First-principles data

formula	symmetry	method	lowest zone-center optical phonon frequency from r2SCAN (imaginary modes shown as negative) [cm-1]	r2SCAN maximum zone-center phonon frequency without the nonanalytic correction [cm-1]	ω_min at cell-doubling q-points (r2SCAN, negative if imaginary) [cm-1]	largest imaginary phonon frequency (r2SCAN, given as negative, 0 if none) [cm-1]	maximum phonon frequency (r2SCAN) [cm-1]	first moment of the normalized r2SCAN phonon density of states [cm-1]
In2VO4(AsO4)	Amm2	r²SCAN, harmonic	103	936	60	0	985	395
MgBe2Te2Se	P3m1	r²SCAN+rVV10, harmonic	23	528	10	0	532	250
Mg2Pt6B	Fm-3m	r²SCAN, harmonic	61	619	60	0	631	195
Ca2Al2Ge2Te	P3m1	r²SCAN, harmonic	71	309	35	0	336	177